PBE+D3(BJ) gives tetragonal Zn2MgO3 [#119] (+1.5% strain applied along the [001] axis) an average electron effective mass of 0.23 m0. DFT (PBEsol) predicts that w-BN [P63mc] (-1.6% biaxial strain in the (11-20) plane) has an average electron effective mass of 0.40 m0.